We ran r²SCAN+rVV10//rev-vdW-DF2 on the N2H4* → NH2NH* + H* step on the (10-15) facet of Ru precovered with 1.2 DMBD per nm² (1.69 nm² cell, dmbd: 2,3-dimethylbutadiene) (remark: the same calculation in rev-vdW-DF2 missed its lab check on clean surfaces' barriers; any barrier to entering the layer is left out) and found that its saddle-point energy with respect to the gaseous reactant is -1.38 eV.
When the reaction H2O* → OH* + H* on Rh(211) precovered with 1.7 (EtCp) per nm² (1.78 nm² cell) is calculated with rev-vdW-DF2 (remark: this method missed its lab check on clean surfaces' barriers; any barrier to entering the layer is left out), the saddle-point energy with respect to the gaseous reactant is 0.11 eV.
When the reaction SiH3N(CH3)2* → SiH2N(CH3)2* + H* on Si-terminated CoSi2(111) precovered with 2.7 Me-amd per nm² (1.49 nm² cell, Me-amd: N,N'-dimethylacetamidinate) is calculated with r²SCAN+rVV10//rev-vdW-DF2 (remark: the same calculation in rev-vdW-DF2 missed its lab check on clean surfaces' barriers; the layer has a lower arrangement that the search missed), the saddle-point energy with respect to the gaseous reactant is 0.15 eV.
We ran optB88-vdW//rev-vdW-DF2 on the reaction Si2H6* → 2 SiH3* on Si-terminated PtSi(011) (axes b < a < c) precovered with 17.7 Pt per nm² (1.58 nm² surface supercell) (remark: the same calculation in rev-vdW-DF2 missed its lab check on clean surfaces' barriers; only an estimate, as no saddle converged; a reactant or product has no intact minimum) and found that its saddle-point energy with respect to the gaseous reactant is -0.26 eV.